DFT results

| compound | case | theory | remark | harmonic frequency ω [1/cm] |
|---|---|---|---|---|
| α-cristobalite SiO$_2$(101) surface with 4.9 single silanol groups per nm² | gain peak (mostly the O-H stretch of OH bonded to Si) in the infrared difference spectrum (after less before, reacting groups only, field normal to the surface, 20 cm-1 line width) of the step O-HfCl3* + iPrOH → O-HfCl2(OiPr)* + HCl (earlier: HfCl4 binds at O-H and loses Cl as HCl), cell covering 1.6 square nanometres | r2SCAN+rVV10 | such values missed their lab check in r2SCAN+rVV10; the product may have lower forms | 3802 |